{"compound": "InGaZnO₄ (amorphous, quench rate = 3 K/ps)", "system": "Ga atom (bonded to 5 O at 1.87 to 2.13 Å) (the lower in coupling of 2 such), pristine, quenched model 3", "method": "r2SCAN with semicore states", "remark": "such values missed their lab check; a learned potential made the glass", "⁷¹Ga quadrupolar coupling constant C_Q [MHz]": -16.4}
{"compound": "amorphous Ga-Zn-O with Ga:Zn = 2:1", "system": "Ga atom (bonded to 4 O; 3.53 Å from the defect) at an O vacancy holding two H (charge +2; as one H on metal and a hydroxyl; the missing O was bonded to 3 Ga; nearest metals Ga at 1.6 Å, Ga at 2.0 Å, Ga at 2.3 Å, Zn at 3.1 Å and Ga at 3.2 Å)", "method": "HSE06 on r2SCAN geometries", "remark": "such values missed their lab check; a learned potential made the glass", "⁷¹Ga quadrupolar coupling constant C_Q [MHz]": 23.5}
{"compound": "amorphous phase of In-Ga-Zn-O with 2:1:2 cation stoichiometry", "system": "Ga atom (bonded to 4 O at 1.78 to 1.86 Å), pristine, quenched model 4", "method": "HSE06 on r2SCAN geometries", "remark": "such values missed their lab check; a learned potential made the glass", "⁷¹Ga quadrupolar coupling constant C_Q [MHz]": -16.3}
{"compound": "amorphous In-Ga-O with In:Ga = 3:1", "system": "Ga atom (bonded to 4 O at 1.83 to 1.86 Å), pristine, quenched model 3", "method": "r²SCAN", "remark": "such values missed their lab check; a learned potential made the glass", "⁷¹Ga quadrupolar coupling constant C_Q [MHz]": -13.7, "electric-field-gradient (EFG) asymmetry η": 0.44}
{"compound": "amorphous In-Ga-Zn oxide (In:Ga:Zn = 3:1:1)", "system": "Ga atom (bonded to 5 O; to 4 O without the defect; 2.54 Å from the defect) at interstitial H (charge +1; as a hydroxyl; nearest metals Ga at 2.5 Å, Zn at 2.6 Å, In at 2.7 Å, In at 2.9 Å and In at 3.1 Å)", "method": "LAK on r2SCAN geometries", "remark": "such values missed their lab check; a learned potential made the glass", "⁷¹Ga quadrupolar coupling constant C_Q [MHz]": -22.8}
{"compound": "amorphous In-Ga-Zn oxide (In:Ga:Zn = 2:2:1)", "system": "Ga atom (bonded to 4 O at 1.81 to 1.89 Å), defect-free, quenched sample 4", "method": "HSE06 on r2SCAN geometries", "remark": "such values missed their lab check; a learned potential made the glass", "⁷¹Ga quadrupolar coupling constant C_Q [MHz]": 19.3}
{"compound": "amorphous In-Ga-Zn oxide (In:Ga:Zn = 1:3:6)", "system": "Ga atom (bonded to 4 O; 3.65 Å from the defect) at an O vacancy (charge +2; the missing O was bonded to 1 Ga and 3 Zn; nearest metals Zn at 2.2 Å, Ga at 2.5 Å, Zn at 2.6 Å, Zn at 2.7 Å and Zn at 3.4 Å)", "method": "r²SCAN", "remark": "such values missed their lab check; a learned potential made the glass", "⁷¹Ga quadrupolar coupling constant C_Q [MHz]": -17.7, "electric-field-gradient (EFG) asymmetry η": 0.45}
{"compound": "amorphous In-Ga-O with In:Ga = 2:1", "system": "Ga atom (bonded to 5 O at 1.80 to 2.07 Å), pristine, quenched model 1", "method": "HSE06 on r2SCAN geometries", "remark": "such values missed their lab check; a learned potential made the glass", "⁷¹Ga quadrupolar coupling constant C_Q [MHz]": -16.8}